First-principles data

- I4K2Se in I4/mmm, no. 139: PET-MAD-S 1.6+D3(BJ) (machine-learned potential) volume 41.2 Å³ per atom
- SiN2 in Pa-3, -1.2% biaxial strain in the (001) plane: GFN1-xTB (tight binding) energy relative to the unstrained cell 5.339 meV/atom, mean in-plane stress, positive in tension -9.504 GPa